DFT results

Task: estimate the r2SCAN result for Al2 Hf5 N3 (01-12) in R-3m.
Answer: specific surface energy 1.8 J m⁻²

Q: What does r2SCAN give for Co2 Fe8 Ga1 (50-1) in C2/m?
A: The specific surface energy is 2.5 J m⁻².

Task: estimate the r2SCAN result for the (114) surface of BaZnAsF in P4/nmm.
Answer: specific surface energy 0.6 J m⁻²

Task: estimate the r2SCAN result for FeSi-type ruthenium monosilicide (221) (remark: may be polar).
Answer: specific surface energy 2.5 J m⁻²

Q: What does r2SCAN give for the (121) surface plane of forsterite (magnesium orthosilicate) in Pnma?
A: The specific surface energy is 1.5 J m⁻².

Q: What does r²SCAN+rVV10 give for the (132) surface of In5P3S3 in Pmm2?
A: The specific surface energy is 0.7 J m⁻².

Task: estimate the r2SCAN result for Cu4 Li1 (101) in I4/m.
Answer: specific surface energy 1.4 J m⁻²

Q: What does r2SCAN give for the (321) surface of V in Im-3m?
A: The specific surface energy is 2.9 J m⁻².
In experiments on V (bcc, Im-3m), the mean surface energy is 2.5 J/m².